r2SCAN gives P6_3mc AlN with a substitutional Sn_Al concentration of 6.7×10²⁰ cm⁻³ (1.39% of Al sites) (neutral dopants in a periodic supercell, undoped r2SCAN lattice parameters, without SOC) (remark: not checked against measurements) a mean energy of the majority-spin Sn p level in the conduction band (above the valence band edge) of 5.41 eV, a bottom of the majority-spin Sn p level in the conduction band (above the valence band edge) of 5.23 eV, a top of the majority-spin Sn p level in the conduction band (above the valence band edge) of 5.48 eV, a filling of the majority-spin Sn p level in the conduction band of 0.0 % and a share on Sn of the majority-spin Sn p level in the conduction band of 33 %.